{"formula": "YCu3", "sg": "Cmcm", "xc": "r2SCAN", "density [g/cm³]": 7.27, "energy above competing phases [meV/atom]": 24, "cohesive energy [eV/atom]": 4.15, "states at Fermi level [per eV per atom]": 0.45}
{"formula": "In3AlSb4", "sg": "P-43m", "xc": "r2SCAN+rVV10", "density [g/cm³]": 5.47, "energy above competing phases [meV/atom]": 202, "cohesive energy [eV/atom]": 2.85, "states at Fermi level [per eV per atom]": 0.16}